Simulation summary

According to HSE06+D3, SO₃ [Ama2] (remark: doubtful) has a direction-averaged hole mass mh (harmonic mean) of 6.715 m0.
At the hybrid DFT (HSE06) level, GdNbO₄ [I4₁/a] (ε_biax = +1.2% in the (001) plane) shows a largest local magnetic moment (spin contribution) of 6.844 μ_B.
At the DFT (r2SCAN) level, In₄Hf₂GeO₁₂ [P1] shows an average electron effective mass of 0.30 m0.
At the DFT (r2SCAN) level, Ta₄Zr [I4/m] shows an electronic density of states near the Fermi level (within about 0.2 eV) of 1.319 states/eV per atom.
At the DFT (PBEsol) level, HfFePd6 [P4/mmm] (-1.6% biaxial strain in the (001) plane) shows a net magnetic moment μ of 0.54 μB/atom.
At the hybrid DFT (HSE06) level, FePd₄Au [Pmmm] (parallel spin configuration) shows a calculated VBM–CBM gap of 0.00 eV.
At the PET-OMat-S (machine-learned potential) level, NiCo3B2 [Fmm2] shows a minimum optical phonon frequency ω_min at the Γ point (imaginary modes negative) of 149.0 1/cm.
At the DFT (r2SCAN) level, Mn2Fe3Ni5 [P4/mmm] (remark: doubtful: it relaxed to a cell whose proportions differ from the given one's by over 8%) shows a cell volume per atom of 11.6 Å³ per atom.
At the hybrid DFT (HSE06) level, β-W-type Nb₃In (ε_biax = -2% in the (001) plane) shows an electronic density of states near the Fermi level (within about 0.2 eV) of 0.874 states/eV per atom, a strain-induced change in total energy of 9.837 meV per atom and a mean in-plane stress σ∥ (positive = tensile) of -3.872 GPa.
According to optB88-vdW, YInS3 [Cmc21] (remark: doubtful: it includes the strain energy of another functional's geometry) has a ΔEf of -1.56 eV per atom.
At the hybrid DFT (HSE06) level, MoSeTe [P3m1] (with the lattice vectors of MnSeTe) shows an electronic density of states near the Fermi level (within about 0.2 eV) of 0.208 states/eV per atom and a mean Fermi speed of 2.455 10⁵ m/s.
According to PBEsol+SOC, Co2Pd7 [P-31m] has a net magnetic moment μ of 0.72 μB/atom.
In experiments on MgO (rock-salt, Fm-3m) at ambient pressure, the band gap is 7.8 eV (approximate). At the hybrid DFT (HSE06) level, B2 MgO (8 GPa) shows a calculated VBM–CBM gap of 4.73 eV.
According to PBEsol+DMFT, CuVO₃ [Im-3] has a largest lasting magnetic moment of any d shell in the paramagnetic regime of 0.646 μ_B, a largest instantaneous d-shell moment m_inst of 1.533 μ_B and a ratio of the quasiparticle effective mass to the band mass of 3.192.
At the PET-OMat-S (machine-learned potential) level, ScNbCoSi₂ [C2/m] (remark: without LO-TO splitting) shows a highest-frequency Γ mode without LO–TO splitting of 449 1/cm.
According to DFT (r2SCAN), Fe6PtPdNi2 [P4mm] (-1.5% biaxial strain in the (001) plane) has an electronic density of states near the Fermi level (within about 0.2 eV) of 0.612 states/eV per atom, an electron spin polarization in an energy window around EF of -53.93 % and a largest local magnetic moment (spin contribution) of 3.046 μ_B.